Calculated properties

Formula  Case  Method  Remark  Oxygen-17 isotropic hyperfine coupling (HFC) [MHz]  ¹⁷O HFC tensor principal value of least magnitude [MHz]  Principal ¹⁷O hyperfine coupling constant of intermediate magnitude [MHz]  ¹⁷O hyperfine tensor eigenvalue of greatest magnitude [MHz]
a-InGaO (In:Ga = 1:5)  O atom (neighbours Ga at 1.88 Å (which has 4 O), Ga at 2.00 Å (4 O), Ga at 2.01 Å (4 O); 1.76 Å from the defect) at an O vacancy holding one H (charge 0; as H on metal; the missing O was bonded to 3 Ga; nearest metals Ga at 1.7 Å, Ga at 1.9 Å, Ga at 2.2 Å, In at 3.1 Å and Ga at 3.4 Å)  DFT-r2SCAN  not checked against measurements; a learned potential made the glass; this form is never the stable one in HSE06  -105  -92.0  -92.0  -131
amorphous InGaZnO4 of low density (5.24 g/cm³)  O atom (neighbours In at 2.01 Å (which has 4 O), In at 2.11 Å (4 O), In at 2.14 Å (6 O); 2.23 Å from the defect) at an O vacancy (charge +1; the missing O was bonded to 2 In and 1 Zn; nearest metals Zn at 1.9 Å, In at 2.3 Å, In at 2.5 Å, Ga at 3.1 Å and Ga at 3.8 Å)  LAK on r2SCAN geometries  not checked against measurements; a learned potential made the glass; this form is never the stable one in HSE06  -65.6  -59.1  -59.6  -78.0
amorphous indium gallium zinc oxide with an atomic ratio of In:Ga:Zn = 5:1:6  O atom (neighbours Zn at 2.12 Å (which has 5 O), In at 2.13 Å (4 O), In at 2.15 Å (4 O); 2.11 Å from the defect) at an O vacancy (charge +1; the missing O was bonded to 2 In and 2 Zn; nearest metals Zn at 2.0 Å, In at 2.0 Å, In at 2.1 Å, Zn at 2.2 Å and Zn at 3.1 Å)  LAK on r2SCAN geometries  not checked against measurements; a learned potential made the glass; it may ionize in a larger cell; this form is never the stable one in HSE06  -54.4  -41.8  -42.1  -79.3
amorphous indium gallium zinc oxide with an atomic ratio of In:Ga:Zn = 2:1:1  O atom (neighbours Zn at 1.89 Å (which has 3 O), Zn at 2.01 Å (4 O), In at 2.11 Å (5 O), In at 2.27 Å (6 O); 2.7 Å from the defect) at an O vacancy (charge +1; the missing O was bonded to 2 In and 2 Zn; nearest metals Zn at 2.2 Å, In at 2.2 Å, In at 2.3 Å, Zn at 2.5 Å and Zn at 3.5 Å)  HSE06 on r2SCAN geometries  not checked against measurements; a learned potential made the glass; it may ionize in a larger cell; this form is never the stable one in HSE06  -63.8  -56.9  -57.4  -77.0
a-GaZnO (Ga:Zn = 1:5)  O atom (neighbours Ga at 1.84 Å (which has 3 O), Zn at 1.89 Å (4 O), Zn at 2.01 Å (4 O), Zn at 2.41 Å (4 O); 2.44 Å from the defect) at an O vacancy (charge +1; the missing O was bonded to 1 Ga and 3 Zn; nearest metals Ga at 1.7 Å, Zn at 1.9 Å, Zn at 2.2 Å, Zn at 2.7 Å and Zn at 3.3 Å)  LAK on r2SCAN geometries  not checked against measurements; a learned potential made the glass; the structure isn't a minimum in HSE06; this form is never the stable one in HSE06  -27.8  -15.7  -15.9  -51.8
amorphous indium gallium zinc oxide with an atomic ratio of In:Ga:Zn = 1:2:1  O atom (neighbours Zn at 2.10 Å (which has 4 O), In at 2.13 Å (6 O), In at 2.17 Å (4 O), In at 2.18 Å (6 O); 3.39 Å from the defect) at an O vacancy (charge +1; the missing O was bonded to 1 In and 2 Zn; nearest metals Zn at 1.8 Å, In at 1.8 Å, Zn at 1.9 Å, Ga at 3.5 Å and Ga at 3.7 Å)  LAK on r2SCAN geometries  not checked against measurements; a learned potential made the glass; this form is never the stable one in HSE06  -67.8  -57.2  -57.5  -88.6
a-InGaO (In:Ga = 1:2)  O atom (neighbours Ga at 1.86 Å (which has 4 O), Ga at 1.88 Å (5 O), In at 2.14 Å (5 O); 2.71 Å from the defect) at an O vacancy (charge +1; the missing O was bonded to 2 In and 1 Ga; nearest metals Ga at 1.7 Å, In at 2.0 Å, In at 2.3 Å, Ga at 3.4 Å and Ga at 3.4 Å)  DFT-r2SCAN  not checked against measurements; a learned potential made the glass; this form is never the stable one in HSE06  -56.2  -48.5  -48.7  -71.4
a-InZnO (In:Zn = 1:3)  O atom (neighbours In at 2.06 Å (which has 6 O), In at 2.07 Å (4 O), In at 2.25 Å (6 O); 2.73 Å from the defect) at an O vacancy (charge +1; the missing O was bonded to 1 In and 3 Zn; nearest metals In at 1.9 Å, Zn at 2.2 Å, Zn at 2.5 Å, Zn at 2.5 Å and In at 3.3 Å)  HSE06 on r2SCAN geometries  not checked against measurements; a learned potential made the glass; it may ionize in a larger cell; this form is never the stable one in HSE06  -76.4  -67.0  -67.2  -95.0
a-GaZnO (Ga:Zn = 1:1)  O atom (neighbours Ga at 1.85 Å (which has 4 O), Ga at 1.86 Å (5 O), Ga at 1.96 Å (4 O); 2.92 Å from the defect) at an O vacancy (charge +1; the missing O was bonded to 2 Ga and 1 Zn; nearest metals Ga at 1.8 Å, Ga at 1.9 Å, Zn at 2.6 Å, Ga at 3.5 Å and Ga at 3.8 Å)  HSE06 on r2SCAN geometries  not checked against measurements; a learned potential made the glass; this form is never the stable one in HSE06  -32.4  -22.3  -22.4  -52.4
amorphous indium gallium zinc oxide with an atomic ratio of In:Ga:Zn = 1:3:6  O atom (neighbours Ga at 1.85 Å (which has 4 O), Ga at 1.86 Å (3 O), Zn at 1.89 Å (4 O); 3.05 Å from the defect) at an O vacancy holding one H (charge 0; as H on metal; the missing O was bonded to 2 Ga and 2 Zn; nearest metals Zn at 1.8 Å, Zn at 2.2 Å, Ga at 2.7 Å, Ga at 3.1 Å and Ga at 3.4 Å)  DFT-r2SCAN  not checked against measurements; a learned potential made the glass; this form is never the stable one in HSE06  -84.0  -72.0  -72.0  -108
amorphous In-Ga-Zn oxide (In:Ga:Zn = 1:1:4)  O atom (neighbours Ga at 1.85 Å (which has 3 O), Zn at 1.92 Å (4 O), In at 2.14 Å (6 O); 3.21 Å from the defect) at an O vacancy (charge +1; the missing O was bonded to 1 Ga and 2 Zn; nearest metals Zn at 1.8 Å, Ga at 1.9 Å, Zn at 2.3 Å, Zn at 3.5 Å and Zn at 3.6 Å)  DFT-r2SCAN  not checked against measurements; a learned potential made the glass; this form is never the stable one in HSE06  -23.6  -13.0  -13.1  -44.8
amorphous indium gallium zinc oxide with an atomic ratio of In:Ga:Zn = 1:3:2  O atom (neighbours Ga at 1.89 Å (which has 3 O), Ga at 1.91 Å (4 O), Zn at 2.07 Å (4 O), In at 2.48 Å (6 O); 3.22 Å from the defect) at an O vacancy (charge +1; the missing O was bonded to 2 Ga and 1 Zn; nearest metals Ga at 1.7 Å, Zn at 2.9 Å, Ga at 3.0 Å, Ga at 3.1 Å and Ga at 3.3 Å)  HSE06 on r2SCAN geometries  not checked against measurements; a learned potential made the glass; this form is never the stable one in HSE06  -55.5  -45.2  -45.6  -75.7